{"compound": "monoclinic AgZr(BO3)2", "space_group": "C2/c, No. 15", "method": "r²SCAN", "average Ag Bader charge [e]": 1.06, "average Zr Bader charge [e]": 2.76, "average B Bader charge [e]": 2.42, "average O Bader charge [e]": -1.44}
{"compound": "monoclinic RbTlGeSe3", "space_group": "C2/m, No. 12", "method": "r2SCAN+rVV10", "average Rb Bader charge [e]": 0.82, "average Tl Bader charge [e]": 0.55, "average Ge Bader charge [e]": 1.01, "average Se Bader charge [e]": -0.80}
{"compound": "ZrNb2B4", "space_group": "Immm", "method": "r²SCAN", "average Zr Bader charge [e]": 1.68, "average Nb Bader charge [e]": 1.09, "average B Bader charge [e]": -0.97}
{"compound": "orthorhombic Sc3Mg4Au4", "space_group": "Immm, No. 71", "method": "r²SCAN", "average Sc Bader charge [e]": 1.58, "average Mg Bader charge [e]": 1.46, "average Au Bader charge [e]": -2.65}
{"compound": "orthorhombic KSbClF3", "space_group": "Pbca, No. 61", "method": "r²SCAN", "average K Bader charge [e]": 0.90, "average Sb Bader charge [e]": 2.13, "average Cl Bader charge [e]": -0.73, "average F Bader charge [e]": -0.77}
{"compound": "orthorhombic La2CoAg", "space_group": "Amm2, No. 38", "method": "r²SCAN", "average La Bader charge [e]": 1.16, "average Co Bader charge [e]": -1.14, "average Ag Bader charge [e]": -1.18}
{"compound": "Cs3KMo2S8", "space_group": "P-3m1", "method": "r2SCAN+rVV10", "average Cs Bader charge [e]": 0.85, "average K Bader charge [e]": 0.81, "average Mo Bader charge [e]": 1.66, "average S Bader charge [e]": -0.83}
{"compound": "monoclinic Tl3CeBr6", "space_group": "P21/c, No. 14", "method": "r2SCAN+U", "average Tl Bader charge [e]": 0.72, "average Ce Bader charge [e]": 1.99, "average Br Bader charge [e]": -0.69}